DFT results

Task: estimate the ωB97M-V/SMD//B3LYP-D4 result for the aqueous cleavage of the Ge-Si bond of Ge(SiH3)(OH)2-SiH3 (a cluster model of SiGe) by water (helped by F⁻) (3 further explicit waters, etchant at 1 mol/L, associative path) (remark: this method missed its lab check).
Answer: ΔE_el(separated reactants → reactant complex) -50.9 kJ mol⁻¹, E_el(TS1) − E_el(separated reactants) for Ge–O bond formation with 3 H transfers 31.4 kJ mol⁻¹, ΔE_el (separated reactants → INT1 adduct) 13.7 kJ mol⁻¹, TS2 electronic energy (Ge-Si bond breaks, vs. free reactants) 68.8 kJ mol⁻¹, ΔE_el(separated reactants → IM2, bond broken and new group on the central atom) 70.5 kJ mol⁻¹ and electronic energy of TS3 (2 H transfers) relative to the separated reactants 83.4 kJ mol⁻¹

Q: What does RPBE//rev-vdW-DF2 give for Cl-precovered Rh(111) (6.0 Cl per nm²) with adsorbed BH3 (cell cross-section 1.01 nm^2) (remark: the same calculation in rev-vdW-DF2 missed its lab check on clean surfaces)?
A: The binding energy to the surface (negative if bound) is -1.42 eV and the coverage-induced change in adsorption energy from the clean surface (positive if weaker) is 0.62 eV.

Q: What does r2SCAN+rVV10 give for a 5-atom Ru cluster on monolayer h-BN (lowest flat-lying form)?
A: The minimum Ru-Ru interatomic distance in the cluster is 2.24 Å, the d_min(N_surf) is 2.22 Å, the net Bader charge of the cluster is 0.46 e, the Hirshfeld-partitioned net spin moment on the supported cluster is 1.8 μ_B and the adhesion energy relative to the free cluster frozen in its supported geometry (positive = bound) is 1.60 eV.

Task: estimate the LAK on r2SCAN geometries result for an O atom (bonded to 1 In and 3 Zn; 3.33 Å from the defect) at an O vacancy (charge 0; the missing O was bonded to 2 In, 1 Ga and 1 Zn; nearest metals Ga at 1.6 Å, In at 1.8 Å, Zn at 2.3 Å, In at 2.7 Å and In at 3.5 Å) in amorphous In-Ga-Zn oxide (In:Ga:Zn = 5:1:6) (remark: such values missed their lab check; a learned potential made the glass).
Answer: ¹⁷O quadrupolar coupling constant C_Q 2.28 MHz

Q: What does HSE06-D3(BJ)//r2SCAN+rVV10 give for the reaction Cl* + H* → HCl(g) (recombinative desorption) at neighbouring atoms of two dimers in one row (Ge-Cl and Sn-H) on otherwise adsorbate-free Ge(001)-(2×1) (periodic surface cell, 2.56 nm²) (remark: not checked against measurements)?
A: The overall reaction energy, products separated is 1.32 eV, the reaction energy to the adsorbed products, before desorption is 0.95 eV and the desorption energy of the gaseous product is 0.37 eV.

Q: What does HSE06 ΔSCF on r2SCAN+rVV10 geometries give for a surface Ti atom (bonded to 4 O, and to N of the adsorbate; 1.5 Å below the adsorbate-free surface's top heavy atom) beside the adsorbed product of the step OH* + aniline → NHPh* + H2O on hydroxylated anatase TiO2(001) surface (4.7 terminal OH/nm²) (adsorbed at an areal density of 0.78/nm²) (remark: the real surface's full reconstruction is left out; the product may have lower forms; less sure for a transition metal in a compound)?
A: The Ti 2p3/2 BE shift from the substrate signal is -1.41 eV.

Q: What does HSE06 + one-dimensional multiphonon theory give for a missing Zr atom (v_Zr) in HZO (Pc, no. 7) (net magnetization 1 μB (q = -1), 0 μB (q = -2)) (remark: the carrier changes its orbital on the way; the host also self-traps holes; from an extrapolated curve; near or past the s-wave limit, so it only shows fast capture; such values missed their lab check badly, and real capture can be far faster)?
A: The σ_p(T = 300 K) for direct multiphonon capture of a hole at a defect of charge -2 is 1.8e-13 cm², the σ_p(T = 150 K) for direct multiphonon capture of a hole at a defect of charge -2 is 3.4e-13 cm², the σ_p(T = 450 K) for direct multiphonon capture of a hole at a defect of charge -2 is 1.2e-13 cm², the hole trapping coefficient at 300 K via direct multiphonon emission, trap charge state -2 prior to capture is 1.4e-06 cm³/s and the E_a(σ_p) near 300 K, q = -2 before capture is -0.02 eV.

Q: What does r2SCAN give for nickel monosilicide(001) surface (Pnma, no. 62) (MnP-type structure, axes b < a < c, 16.7 Å slab, cut between atomic planes 0.93 Å apart, with Si outermost on both sides, reconstructed in a cell of 5.11 × 6.69 Å, for the outermost Si atom)?
A: The Bader effective charge Q is 0.44 e and the d_min(Si-Ni) is 2.249 Å.

Q: What does optB88-vdW//r2SCAN+rVV10 give for the reaction Hf(NMe2)4 → C8H23HfN4* + H* (by C-H scission; Hf(NMe2)4 = tetrakis(dimethylamido)hafnium) at a full inhibitor layer of benzaldehyde (bound by benzaldehyde → C7H5O* + ½ H2; 2.5 per nm²), less one molecule per cell, on clean Ru(0001) (simulation cell cross-section 1.57 nm²) (remark: not checked against measurements)?
A: The E_TS − E(separated reactants) is -0.14 eV, the activation energy from the adsorbed state is 0.87 eV, the ΔE_TS, inhibited minus uninhibited surface, each at its best site is 2.58 eV and the reaction energy with the products still adsorbed, referenced to the separated reactants is -0.65 eV.

Task: estimate the r2SCAN+rVV10 result for Pt ad-cluster of 3 atoms on Ti(0001) (most stable cluster geometry obtained, surface reaction not included) (remark: this method missed its lab check; the slab's magnetism may be an artefact).
Answer: binding energy per atom relative to isolated adatoms (positive = bound) 0.16 eV, energy cost of splitting off one atom as an isolated adatom 0.28 eV, energy per atom relative to the bulk metal -1.25 eV and per-atom atomisation energy of the adsorbed cluster into gas-phase atoms, leaving the clean slab 7.36 eV

Task: estimate the r2SCAN result for an O vacancy (charge +1; the missing O was bonded to 2 In, 1 Ga and 1 Zn; nearest metals Ga at 1.9 Å, Zn at 2.4 Å, In at 2.7 Å, In at 2.8 Å and Zn at 3.4 Å) in low-density a-InGaZnO4 model with ρ = 4.75 g·cm⁻³ (remark: not checked against measurements; a learned potential made the glass; this form is never the stable one in HSE06).
Answer: root-mean-square width of the entire electron spin resonance spectrum arising from indium, gallium and hydrogen hyperfine interactions 279.1 mT, second-moment width √M_2 of the full In, Ga and H ESR hyperfine envelope omitting the nucleus with the largest share of M_2 8.7 mT and spin participation ratio (as a fraction of a cell of about 170 atoms) 0.043

Q: What does PBEsol give for wurtzite GaN alloyed with Mg and Ti at 25% and 25% of the cation sites, respectively (fully relaxed Ga24Mg12Ti12N48 supercell, one special quasi-random structure) (remark: not checked against measurements)?
A: The static dielectric tensor component ε_11 = ε_22 at constant strain (3 ∥ c) is 11.75 and the ε_zz (static, z ∥ c) at constant strain is 13.71.

Q: What does scalar-relativistic MP2 give for the isolated neutral B–Ti diatomic system (vs. E_cm, classical scattering on the repulsive part of V(r), lowest state found) (remark: not checked against measurements; less sure, as one determinant describes the pair poorly)?
A: The transport cross section at 100 eV is 1.84 Å², the transport cross section at 300 eV is 1.02 Å², the transport cross section at 1000 eV is 0.419 Å² and the transport cross section at 3000 eV is 0.163 Å².

Task: estimate the ωB97X-D3(BJ) result for the protonolysis reaction MoF6 + CH3CH(CH3)OH → Mo(CH3CH(CH3)O)F5 + HF in the gas phase.
Answer: entropy of reaction at 298 K and 1 bar -6.4 J/(mol K) and ΔZPE_rxn -6.2 kJ mol⁻¹

Q: What does DD-RSH-CAM give for Bi on Si's site in alpha-Si3N4 (P31c) (on the 6c site with 4 N neighbours at a mean 1.74 Å)?
A: The nearest-neighbor Bi-N distance (charge state +1) is 1.99 Å, the Bi off-site displacement, q = +1 is 0.11 Å, the nearest-neighbor Bi-N distance (charge state -1) is 2.16 Å, the Bi off-site displacement, q = -1 is 1.79 Å, the nearest-neighbor Bi-N distance (charge state -3) is 2.21 Å and the Bi off-site displacement, q = -3 is 1.90 Å.

Task: estimate the rev-vdW-DF2 result for the reaction Pt(MeCp)(CH3)* → Pt(CH3)* + (MeCp)* on Pt(111) (remark: this method puts whole depositions too far uphill).
Answer: reaction energy for separately adsorbed reactants and products -0.12 eV

Task: estimate the CCSD(T)//ωB97X-D3(BJ) result for the gas-phase dissociative ionization e⁻ + SiI2 → SiI + I⁺ + 2 e⁻ (remark: not checked against measurements).
Answer: reaction threshold energy from thermochemistry at 0 K 13.00 eV

Task: estimate the r2SCAN+rVV10 result for a single adsorbed Cu atom on Cu(100) surface-alloyed with Au to 25% of the top layer (remark: the added element's arrangement is assumed).
Answer: closest Cu separation at the energetically most favourable adsorption site 2.35 Å, height above the topmost atom of the clean surface at the most stable adsorption site 1.47 Å, net Bader charge at the lowest-energy adsorption site 0.08 e and abs(μ_spin) on the adatom (Hirshfeld, lowest site) 0.00 μ_B

Task: estimate the HSE06 result for an O vacancy with added 2 F near the interface of amorphous HfO2 on amorphous In3GaZn2O8 (0.5 Å into the amorphous In3GaZn2O8 from interface 2) (remark: one site in one model).
Answer: net spin magnetic moment in charge state 0 0.00 μ_B

Q: What does r2SCAN give for vacancy-mediated migration of Pt in titanium trialuminide (I4/mmm, no. 139) (on the Al sublattice, in a pair with one Al vacancy) (remark: this method missed its lab check; an upper bound)?
A: The E_a for diffusion at constant c_v is 1.17 eV.

Task: estimate the HSE06 on r2SCAN geometries result for an O atom (bonded to 2 In and 1 Ga; to 3 In and 1 Ga without the defect; 2.61 Å from the defect) at an O vacancy holding one H (charge -1; as H on metal; the missing O was bonded to 3 In and 1 Ga; nearest metals Ga at 1.6 Å, In at 2.2 Å, In at 2.4 Å, In at 2.5 Å and Ga at 3.4 Å) in amorphous indium gallium zinc oxide with an atomic ratio of In:Ga:Zn = 2:1:2 (remark: such values missed their lab check; a learned potential made the glass; it may ionize in a larger cell; metals trap two of the electrons, and in HSE06 such forms are almost never as stable as charge +1; includes a lasting rearrangement of the glass; the sign means little, as η is near 1).
Answer: ¹⁷O quadrupolar coupling constant C_Q 5.46 MHz

Task: estimate the transition-state theory on r2SCAN+rVV10 result for the reaction Si-O + H2O → Si-OH + H-O of one molecule with one Si-O bond in MgSiO3 in the amorphous state (for one 1.61 Å bond taken as typical, with O (coordinated to 1 Si and 3 Mg, at 82°, 99° and 113° to the bond) displaced from the attacked Si (4-fold coordinated by O)) (remark: not checked against measurements; a learned potential made the glass; other bonds change too; may be several orders of magnitude too high; the search is unsure in glasses with a metal; the attacked bond doesn't fully break; no tunnelling or back reaction).
Answer: reaction rate per bond at 25 °C in equilibrium with a gas reservoir at 1 bar (log10 of the value in s⁻¹) -19.5

Task: estimate the ωB97M-V//r2SCAN+rVV10 with a CCSD(T) cluster correction result for the reaction GeH4(g) + Cl* → H* + GeH3Cl(g) (exchange with a surface group; the two bonds swap partners) at a surface Si atom that is rebonded to a step on Cl-covered Si(001)-2×1 with rebonded SB steps (4.73 nm² cell) (remark: not checked against measurements).
Answer: binding energy before reaction (negative if bound) -0.33 eV, E_rxn (separated products vs. separated reactants) 0.23 eV, product-complex energy relative to the separated reactants (products adsorbed, not yet desorbed) -0.05 eV and desorption energy of the gaseous product 0.27 eV

Q: What does ωB97M-V//ωB97X-D3(BJ) give for gaseous Ti(OH) (name: hydroxotitanium) (remark: not checked against measurements)?
A: The vertical electron detachment energy of the anion is 0.84 eV.